First-principles data

formula; symmetry; functional; result
hexagonal BaBe₅ intermetallic; P6/mmm; PBEsol; "volumetric mass density 3.65 g/cm3; decomposition energy ΔE_d (compound minus competing phases) 436 meV atom⁻¹; total DOS at the Fermi energy 0.37 per eV per atom"
monoclinic Ag₂Cd₂GaAsSe₆; Cm; at 0 K, r²SCAN; "largest linear electro-optic coefficient at constant strain 12.09 pm/V; highest clamped EO figure of merit n³r 265.4 pm/V; clamped n³r/ε in the optimal direction (ε parallel to the applied field) 22.53 pm/V"
monoclinic strontium aluminate; -; AMSET (on r²SCAN's bands); "photodiode electron mobility μ_n 21.7 cm²/(V s); hole mobility in the photodiode 0.5 cm²/(V s)"
tetragonal BaCaLa₂O₂F₆; P4mm; PBEsol; "PBEsol orientation-averaged coefficient of linear thermal expansion α at 300 K in the full quasiharmonic approximation 20.6 ppm/°C; degree of cancellation of the positive part of the thermal expansion by negative-γ phonon modes at 300 K with the PBEsol functional 0.00 %; PBEsol minimum directional coefficient of linear thermal expansion α_min at 300 K 16.4 ppm/°C; CLTE along the direction of greatest expansion (PBEsol, 300 K) 19.1 ppm/°C"